Computed values

* SrCa2ZnN (Pmmm), O substituting for N, 1 in 6: optPBE-vdW (remark: doubtful: it includes the strain energy of another functional's geometry) substitutional energy -4.00 eV
* MnPt9Sn2 (P4/mmm), neutral Pt vacancy (site 1 of 4), 24-atom cell, from the pure elements: PET-OMat-S (machine-learned potential) formation enthalpy 1.81 eV
* Ba3Sc2Bi4 (C2/m): vdW-DF3-opt2 (remark: doubtful: it includes the strain energy of another functional's geometry) ΔE_f -0.84 eV/atom
* hexagonal PdNi5 (P-62m, no. 189), (10-10)-oriented surface, film thickness 3.8 Å: HSE06 (remark: doubtful) E_vac − E_F 4.08 eV